MoO2Cl2(ads) → MoO2Cl(ads) + Cl(ads) on Mo(321) at a CO precoverage of 7.2 nm⁻², periodic surface cell of 1.11 square nanometres | RPBE//rev-vdW-DF2 (remark: the layer rearranges into a higher form than its reference, and a lower one may exist; it may split as it lands; the barrier may be too high, as the path starts above the reactants' lowest state; the surface itself rearranges) | forward activation barrier from the adsorbed reactant 1.06 eV
gaseous La(allyl)3, name: tris(allyl)lanthanum | binary-encounter-Bethe (BEB) theory on Hartree-Fock orbitals with an ωB97M-V threshold (remark: not checked against measurements) | Maxwellian electron-impact ionization rate coefficient at T_e = 2 eV 2e-15 m³/s | Maxwellian electron-impact ionization rate coefficient at T_e = 3 eV 1.1e-14 m³/s | Maxwellian electron-impact ionization rate coefficient at T_e = 5 eV 5.1e-14 m³/s | Maxwellian electron-impact ionization rate coefficient at T_e = 10 eV 2.2e-13 m³/s
hexagonal SiC [No. 186], He in an interstitial site at the Si core of the sessile vacancy-type Frank partial, 4H polytype, b = 1/4[0001], line direction ⟨11-20⟩, fault plane (0001), lowest-energy core found, one defect every 12.3 Å along the line | dielectric-dependent r2SCAN hybrid on r2SCAN geometries (remark: the same calculation in r2SCAN missed its lab check in Si; the clean core has a lower form, which was corrected for) | dislocation binding energy of the defect with charge 0, positive if attractive 1.41 eV
the gas-phase ligand exchange WOF4 + SiH2I2 → WOF3I + SiH2FI | ωB97X-D3(BJ) | W-I distance (new bond, first product) 2.61 Å | MBO of the newly formed W–I bond in product 1 1.15 | q_Hirshfeld(W) in product 1 0.86 e | length of the new silicon–fluorine bond in the second reaction product 1.60 Å | Mayer bond order (MBO) of the newly formed Si–F bond in the second product 1.11 | Hirshfeld partial charge q(Si) in the second product 0.39 e
gas-phase dissociative ionization e⁻ + PdCl2(cod) → PdCl2 + cod⁺ + 2 e⁻, cod: 1,5-cyclooctadiene | r2SCAN-D4//ωB97X-D3(BJ) (remark: not checked against measurements) | 0 K thermochemical limit for the reaction 11.16 eV
excess oxygen atom in a-Ta39Al14N47, one simulation cell, top saddle of the lowest-energy percolating diffusion path, with Al at 1.90 Å, Al at 1.94 Å and Ta at 1.99 Å, ZPE neglected | PBEsol on rescaled r2SCAN geometries (remark: not checked against measurements; an unconverged hop may be higher; for H in metallic glasses such barriers are mostly above the measured ones; a learned potential made the glass) | per-atom permeation barrier with respect to gaseous triplet O2 -2.21 eV
bare α-Al2O3(1-102) slab, ordered monolayer of the phosphonic acid C8H19O3P (R-PO(OH)2 → RPO3H* + H*, R = octyl, H* on a surface anion), 2.74 molecules/nm², 2 per cell | r2SCAN+rVV10 on rev-vdW-DF2 geometries (remark: not checked against measurements; protons moved, so the layer isn't quite the equation's product) | average reaction energy per adsorbate (uncoated surface and gas as reference, negative = favourable) -4.84 eV
AlHF* → AlF* + H* on Al/Ru-terminated RuAl(110) | harmonic transition-state theory on optB88-vdW//rev-vdW-DF2 (remark: the same calculation in rev-vdW-DF2 missed its lab check on barriers) | log₁₀ of the forward rate constant k_f (s⁻¹) at 200 °C 12.1 | log₁₀ of the forward rate constant k_f (s⁻¹) at 300 °C 12.3 | log₁₀ of the forward rate constant k_f (s⁻¹) at 400 °C 12.5
In2O3 (Ia-3) with Br on 4.17% of the O sites (1.9×10²¹ cm⁻³), periodic array of neutral dopants, at the undoped r2SCAN lattice, no spin-orbit coupling | TASK on r2SCAN geometries (remark: not checked against measurements) | Fermi level position above the CBM (pristine host, same electron density, compensating jellium) 1.611 eV
indium zinc oxide (amorphous, 1 In per 1 Zn), O atom (bonded to 3 In and 1 Zn; 2.98 Å from the defect) at interstitial H (charge -1; as H on metal; nearest metals Zn at 1.6 Å, In at 2.0 Å, In at 2.7 Å, Zn at 2.7 Å and Zn at 2.8 Å) | LAK on r2SCAN geometries (remark: such values missed their lab check; a learned potential made the glass; usually not the lowest form at this charge; includes a lasting rearrangement of the glass) | nuclear quadrupole coupling constant C_Q of ¹⁷O -2.13 MHz
indium gallium oxide (amorphous, 1 In per 1 Ga), O atom (bonded to 3 In and 1 Ga at 1.92 to 2.49 Å), melt-quench model no. 6, without defects | LAK on r2SCAN geometries (remark: such values missed their lab check; a learned potential made the glass; the sign means little, as η is near 1) | nuclear quadrupole coupling constant C_Q of ¹⁷O -2.30 MHz
short-circuited TiN(111)/Pca2_1-Hf0.5Zr0.5O2(001)/TiN(111) heterostructure with each electrode terminated by its Ti plane, 8 cation planes thick, ordered alloy, rock-salt TiN strained to fit the film, abrupt single-domain model, polarization counted from cubic fluorite, with La in place of all the outermost cations and 1/2 O removed for each outermost cation at its top interface, polarized toward the top interface | r2SCAN+rVV10 (remark: the same calculation in HSE06 missed its lab check; sensitive to spin) | n-type Schottky barrier with polarisation pointing away from the interface 0.91 eV | electron Schottky barrier height with polarization pointing toward the interface 0.97 eV | Φ_p (P pointing away from the interface) 3.70 eV | hole Schottky barrier height with polarization pointing toward the interface 3.63 eV
saddle point for the gas-phase SiF4 + SiH2I2 → SiF3I + SiH2FI ligand-exchange reaction, on the singlet potential energy surface | ωB97X-D3(BJ) | magnitude of the imaginary vibrational frequency 182 1/cm | net Hirshfeld charge on the first reactant moiety -0.20 e
N vacancy near the interface of SiO2 on Si3N4 (model 2), distance to interface 2 = 0.4 Å, in a-SiO2, Si coordination number 3 | hybrid DFT (HSE06) (remark: one site in one model; the defect moves or rebonds away from this site) | spin-only total magnetic moment of the supercell, charge state +1 0.00 μB | d_min(Si–Si) across the vacancy, q = +1 2.87 Å
bare Rh(111), C atom (bonded to H and 2 C, and to Rh of the surface; one of 4 alike) of intact adsorbed RuCp2, coverage 1.01 per nm² | r2SCAN ΔSCF on r2SCAN+rVV10 geometries (remark: its lab check passed, but had no case like this; partly dissociated, with a bond stretched by over 18%; at best metastable, as a reacted form is lower) | C 1s core-level binding energy relative to E_F (calibrated against one experimental peak) 283.68 eV
hexagonal La2O3 [P-3m1], Fe on La's site, net spin 6 μB at charge +3 and 7 μB at charge +2, in a metastable form at charge +3 | hybrid DFT (HSE06) (remark: the same atoms are lower as another defect; may be a broken-symmetry spin state; the host also self-traps holes; from an extrapolated curve; such barriers missed their lab check, and real ones can be far lower) | Marcus activation energy for hole capture by the defect in charge state +2 0.08 eV